Formula, System, Functional, Remark, Result
an adlayer of N(CH3)2 on Al-terminated NiAl(100), 1.0 nm² cell, RPBE//rev-vdW-DF2, not checked against measurements, "coverage-dependent average formation energy per adsorbate, θ = 1.0 nm⁻², relative to CH₄, NH₃ and H₂ in the gas phase 1.44 eV; coverage-dependent average formation energy per adsorbate, θ = 2.0 nm⁻², relative to CH₄, NH₃ and H₂ in the gas phase 1.44 eV; coverage-dependent average formation energy per adsorbate, θ = 3.0 nm⁻², relative to CH₄, NH₃ and H₂ in the gas phase 1.59 eV; coverage-dependent average formation energy per adsorbate, θ = 4.0 nm⁻², relative to CH₄, NH₃ and H₂ in the gas phase 1.74 eV; coverage-dependent average formation energy per adsorbate, θ = 5.0 nm⁻², relative to CH₄, NH₃ and H₂ in the gas phase 1.95 eV; coverage-dependent average formation energy per adsorbate, θ = 6.0 nm⁻², relative to CH₄, NH₃ and H₂ in the gas phase 2.63 eV"
Ru adlayer on the mixed Al/Ru-terminated RuAl(110) surface, 1.01 nm² cell, RPBE//rev-vdW-DF2, not checked against measurements; lies above a mixture of thinner and denser layers in rev-vdW-DF2; the program warned about an electronic state, "average formation energy per adsorbed species at 5.9 per square nanometre, referred to solid ruthenium 0.85 eV; average formation energy per adsorbed species at 7.9 per square nanometre, referred to solid ruthenium 0.73 eV"
adlayer of RhCp on Rh(100), 1.16 nm² cell, RPBE//rev-vdW-DF2, not checked against measurements; at best metastable in rev-vdW-DF2, "E_f per adsorbate at 5.2 nm⁻² (average, referenced to Rh(s), CH₄(g) and H₂(g)) 7.21 eV"
adlayer of Cp on Si/Ti-terminated C54-TiSi2(131) (axes a < b < c), 1.84 nm² cell, RPBE//rev-vdW-DF2, not checked against measurements, mean energy of formation per adsorbate from CH₄(g) and H₂(g) at 0.5 per nm² 5.39 eV; mean energy of formation per adsorbate from CH₄(g) and H₂(g) at 1.1 per nm² 5.40 eV; mean energy of formation per adsorbate from CH₄(g) and H₂(g) at 1.6 per nm² 5.51 eV; mean energy of formation per adsorbate from CH₄(g) and H₂(g) at 2.2 per nm² 5.75 eV; mean energy of formation per adsorbate from CH₄(g) and H₂(g) at 2.7 per nm² 6.10 eV; mean energy of formation per adsorbate from CH₄(g) and H₂(g) at 3.3 per nm² 6.35 eV
N(CH₃)₂ adlayer on Al-terminated tetragonal D0₂₃ ZrAl₃(110), 1.47 nm² cell, RPBE//rev-vdW-DF2, not checked against measurements, "coverage-dependent average formation energy per adsorbate, θ = 0.7 nm⁻², relative to CH₄, NH₃ and H₂ in the gas phase 1.29 eV; coverage-dependent average formation energy per adsorbate, θ = 1.4 nm⁻², relative to CH₄, NH₃ and H₂ in the gas phase 1.30 eV; coverage-dependent average formation energy per adsorbate, θ = 2.0 nm⁻², relative to CH₄, NH₃ and H₂ in the gas phase 1.30 eV; coverage-dependent average formation energy per adsorbate, θ = 2.7 nm⁻², relative to CH₄, NH₃ and H₂ in the gas phase 1.57 eV; coverage-dependent average formation energy per adsorbate, θ = 3.4 nm⁻², relative to CH₄, NH₃ and H₂ in the gas phase 1.74 eV; coverage-dependent average formation energy per adsorbate, θ = 4.1 nm⁻², relative to CH₄, NH₃ and H₂ in the gas phase 1.87 eV"
adlayer of MeCp on Si-terminated HfSi(210) (axes b < c < a), 2.14 nm² cell, r2SCAN+rVV10//rev-vdW-DF2, not checked against measurements, mean energy of formation per adsorbate from CH₄(g) and H₂(g) at 0.5 per nm² 5.64 eV; mean energy of formation per adsorbate from CH₄(g) and H₂(g) at 0.9 per nm² 5.63 eV; mean energy of formation per adsorbate from CH₄(g) and H₂(g) at 1.4 per nm² 5.64 eV; mean energy of formation per adsorbate from CH₄(g) and H₂(g) at 1.9 per nm² 5.65 eV; mean energy of formation per adsorbate from CH₄(g) and H₂(g) at 2.3 per nm² 5.81 eV; mean energy of formation per adsorbate from CH₄(g) and H₂(g) at 2.8 per nm² 5.98 eV
Al(CH₃)/Ir(100), 1.19 nm² cell, rev-vdW-DF2, not checked against measurements, "E_f per adsorbate at 0.8 nm⁻² (average, referenced to Al(s), CH₄(g) and H₂(g)) -2.23 eV; E_f per adsorbate at 6.7 nm⁻² (average, referenced to Al(s), CH₄(g) and H₂(g)) -2.39 eV; E_f per adsorbate at 8.4 nm⁻² (average, referenced to Al(s), CH₄(g) and H₂(g)) -2.14 eV; E_f per adsorbate at 9.2 nm⁻² (average, referenced to Al(s), CH₄(g) and H₂(g)) -1.97 eV; E_f per adsorbate at 10.1 nm⁻² (average, referenced to Al(s), CH₄(g) and H₂(g)) -1.83 eV"